Simulation summary

Q: What does r²SCAN+rVV10 give for ZrHfS2Se2 (Cm) (ε_[010] = +3%, uniaxial)?
A: The calculated energy band gap is 1.0 eV.